Calculated properties

PBE+D3 predicts that BaGaGeH (space group P3m1) (+4.5% biaxial strain in the (11-20) plane, other dimensions held) has a strain energy per atom of 25.03 meV per atom and a mean biaxial stress (tension positive) of 3.582 GPa.
GGA-PBEsol gives a sheet of molybdenum(VI) sulfide (-0.5% biaxial strain in its plane) (remark: doubtful: the cell may not be fully relaxed) a strain energy per atom of 0.355 meV per atom and a mean in-plane 2D stress (positive = tensile) of -0.149 N/m.
EAM (force field) gives B33 ZrNi (-2.4% biaxial strain in the (001) plane) (remark: doubtful: it relaxed to a cell whose proportions differ from the given one's by over 8%) a strain energy per atom of 11.58 meV per atom and a mean biaxial stress (tension positive) of -5.168 GPa.
PET-OMat-S (machine-learned potential) predicts that ordered Ge0.125Si0.875 (space group R3m) (-1.5% uniaxial strain along [0001]) has a strain energy per atom of 2.498 meV per atom and a uniaxial stress (tension positive) of -2.574 GPa.